{"compound": "CaCoGa3 intermetallic", "space_group": "No. 62", "method": "DFT-r2SCAN", "ΔEf [eV per atom]": -0.4}
{"compound": "NaBi2FeO6 (sodium bismuth iron oxide)", "space_group": "No. 146", "method": "r²SCAN+U", "ΔEf [eV per atom]": -1.4}